{"compound": "O19Sr8V6", "space_group": "No. 47", "method": "DFT-r2SCAN", "bulk modulus K [GPa]": 156}
{"compound": "H3NaO6Rb2Se", "space_group": "No. 146", "system": "spin-restricted", "method": "DFT-r2SCAN", "formation energy per atom [eV atom⁻¹]": -1.2}
{"compound": "N4O3Si3Y2", "space_group": "No. 113", "method": "DFT-HSE06", "magnetization M [μ_B/atom]": 0.0}
{"compound": "O5V2", "space_group": "No. 62", "method": "DFT-r2SCAN", "high-frequency dielectric constant ε∞ (r2SCAN)": 4.87, "measured": "O5V2 (Pmmn): electronic permittivity 4"}